DFT results

Task: estimate the PBEsol result for ZrTiGe2 (space group R-3m) (remark: doubtful).
Answer: ρλ figure of merit for c-axis transport 29.80 10⁻¹⁶ Ω m²

Q: What does PBEsol give for cubic rhenium trioxide (-3% biaxial strain in the (111) plane, other dimensions held)?
A: The ρλ figure of merit for c-axis transport is 12.08 10⁻¹⁶ Ω m², the strain energy is 44.53 meV per atom and the average in-plane stress (tensile positive) is -19.31 GPa.

Task: estimate the PBEsol result for V2Ta Laves phase (space group Fd-3m, No. 227) (+1% biaxial strain in the (001) plane).
Answer: ρλ figure of merit for c-axis transport 7.763 10⁻¹⁶ Ω m², strain energy 1.883 meV per atom and average in-plane stress (tensile positive) 2.113 GPa

Task: estimate the r2SCAN result for AgPt (space group P4/mmm, No. 123) (on the lattice of PtZn).
Answer: ρλ figure of merit for c-axis transport 9.634 10⁻¹⁶ Ω m²

Task: estimate the r2SCAN result for ZrHfN2 (space group P-6m2, No. 187).
Answer: ρλ figure of merit for c-axis transport 6.881 10⁻¹⁶ Ω m²

Task: estimate the r2SCAN result for ruthenium aluminide (RuAl) (space group P4/mmm, No. 123) (on the lattice of RuIr).
Answer: ρλ figure of merit for c-axis transport 5.773 10⁻¹⁶ Ω m²

Q: What does vdW-DF-cx give for AlB2-type hafnium diboride (space group P6/mmm, No. 191)?
A: The ρλ figure of merit for c-axis transport is 23.68 10⁻¹⁶ Ω m².

Task: estimate the r2SCAN result for CaCu2Si2 (space group I4/mmm).
Answer: ρλ figure of merit for c-axis transport 10.01 10⁻¹⁶ Ω m²